Calculated properties

| compound | system | theory | remark | A$_{iso}$(⁷⁵As) [MHz] | axial hyperfine interaction parameter b for ⁷⁵As (where A∥ = a + 2b) [MHz] |
|---|---|---|---|---|---|
| zinc-blende gallium arsenide | complex of a Ga vacancy and a Se dopant on an As site (V$_\text{Ga}$–Se$_\text{As}$), charge 0, spin 1, about Cs symmetry, nucleus: As with 3 Ga at 2.44 to 2.47 Å, 3.63 Å from the atom with the most spin | r2SCAN on HSE06 geometries | the ground state is unsure; the isotropic part lacks core polarization; in a test radical the isotropic part was over 25% off the all-electron value | 213 | 32.5 |